HgP2 (0001) surface in R3m, no. 160, outermost layer P, subsurface P and Hg, from the bulk band edges | HSE06 | ionization energy 5.4 eV
SSe2Zr (100) surface in P2_1/m, no. 11, outermost layer Se, subsurface Zr, from the bulk band edges | HSE06 | ionization energy 5.8 eV
Al3N4Sc (11-1) surface in Cm, no. 8, outermost layer ScAlN2, subsurface Al2N2, from the bulk band edges | r2SCAN | ionization energy 4.3 eV
C2H7N4NaO2 in Pnma, (011) surface, ending in H over H3N, from the bulk band edges | r2SCAN+rVV10 | ionization energy 6.4 eV
ZnTa2N4 in Fd-3m, (110) surface, ending in half a plane of Ta over N, from the bulk band edges | r2SCAN | ionization energy 4.1 eV
BeCdO2 (110) surface in I-42d, no. 122, outermost layer O, subsurface CdBe, from the bulk band edges | HSE06 | ionization energy 6.8 eV
Sr2MgRhO6 in I4/m, (110) surface, ending in O over MgRhO2, from the bulk band edges | r2SCAN | ionization energy 6.0 eV
Ba2F8Sn (010) surface in C2/m, no. 12, outermost layer 2 F, subsurface Ba2SnF4, from the bulk band edges | r2SCAN | ionization energy 8.0 eV
Ba3BrGaS4 (011) surface in Pnma, no. 62, outermost layer Br, subsurface Ba, from the bulk band edges | HSE06 | ionization energy 5.0 eV
γ-O2Se (010) surface, outermost layer O, subsurface SeO (out of SeO3), 2 O (out of SeO3), Se, O, Se, 2 O and SeO, from the bulk band edges | HSE06 | ionization energy 9.4 eV
C6H6O4 (001) surface in P2_1/m, no. 11, outermost layer H, subsurface H, C and 2 H, from the bulk band edges | HSE06 | ionization energy 7.7 eV
CuS2Y (101) surface in Pnma, no. 62, outermost layer S, subsurface Cu, from the bulk band edges | HSE06 | ionization energy 6.1 eV
BeCd3Se4 (210) surface in P-43m, no. 215, outermost layer Se, subsurface CdBe, from the bulk band edges | HSE06 | ionization energy 6.9 eV
Hf2Ru3Sb2 (01-12) surface in R3m, no. 160, outermost layer a half-occupied layer of Ru, subsurface 2 Hf, from the bulk band edges | r2SCAN | ionization energy 3.6 eV
YVO4 in Cmcm, (001) surface, ending in half a plane of Y over O, from the bulk band edges | HSE06 | ionization energy 6.9 eV
Rb2RuO4 in Pnma, (010) surface, ending in O over Rb2RuO2, from the bulk band edges | r2SCAN | ionization energy 4.5 eV
Zn3TeS2 in Cc, (010) surface, ending in ZnTeS over Zn, from the bulk band edges | r2SCAN | ionization energy 5.8 eV
Ag2BaSe3SnTe (-111) surface in P1, no. 1, outermost layer Se, subsurface Se and AgSn, from the bulk band edges | r2SCAN+rVV10 | ionization energy 4.6 eV
MgTe (210) surface in F-43m, no. 216, outermost layer a half-occupied layer of Mg, subsurface Te, from the bulk band edges | HSE06 | ionization energy 6.6 eV
Al2MnTe4 (101) surface in I-42m, no. 121, outermost layer Te, subsurface Al, from the bulk band edges | r2SCAN+rVV10 | ionization energy 5.8 eV
cubic perovskite CdF3Rb (100) surface, outermost layer RbF, subsurface CdF2, from the bulk band edges | r2SCAN | ionization energy 6.1 eV
Ba4O10Ti3 (100) surface in I4/mmm, no. 139, outermost layer Ba4O10Ti3, subsurface Ba4O10Ti3, from the bulk band edges | HSE06 | ionization energy 5.3 eV
Na2O3Ru (111) surface in C2/c, no. 15, outermost layer O, subsurface O, from the bulk band edges | r2SCAN | ionization energy 3.4 eV
F2Ge2O3 (110) surface in P-1, no. 2, outermost layer O, subsurface F (out of GeF), a half-occupied layer of F, Ge (out of GeF), Ge, O and O, from the bulk band edges | HSE06 | ionization energy 9.2 eV
Ni2O8Te3 (100) surface in C2/c, no. 15, outermost layer a half-occupied layer of O, subsurface a half-occupied layer of Te, a half-occupied layer of O and O, from the bulk band edges | HSE06 | ionization energy 6.3 eV
KBaPO4 in Pnma, (101) surface, ending in 2 O over K, from the bulk band edges | HSE06 | ionization energy 6.7 eV
Ba2F4O3W (010) surface in Cc, no. 9, outermost layer BaO, subsurface F, from the bulk band edges | HSE06 | ionization energy 8.6 eV
As4Ga2MgSn (101) surface in I-42m, no. 121, outermost layer As, subsurface Ga, As and Mg, from the bulk band edges | HSE06 | ionization energy 5.5 eV
As4GeSiZn2 (110) surface in I-4, no. 82, outermost layer ZnSiAs2, subsurface ZnGeAs2, from the bulk band edges | HSE06 | ionization energy 5.4 eV
C22H24CuN4O4 in P-1, (111) surface, ending in half a plane of H over half a plane of H and H, from the bulk band edges | r2SCAN+rVV10 | ionization energy 5.5 eV
CaMnO6Sr3 (10-11) surface in R-3c, no. 167, outermost layer Sr, subsurface O, from the bulk band edges | HSE06 | ionization energy 5.3 eV
Ba2Bi2Mg (010) surface in Cmc2_1, no. 36, outermost layer Ba, subsurface Bi, from the bulk band edges | r2SCAN+rVV10 | ionization energy 3.0 eV